{"compound": "Ag₃Al₅", "space_group": "P3m1, trigonal", "method": "HSE06", "remark": "doubtful: the k-mesh, or the interpolation on it, may be too coarse", "density of states N(E) averaged over approximately EF ± 0.4 eV [states/eV per atom]": 0.293}
{"compound": "TiCuAl₂", "space_group": "R-3m, rhombohedral", "method": "HSE06", "density of states N(E) averaged over approximately EF ± 0.4 eV [states/eV per atom]": 0.593}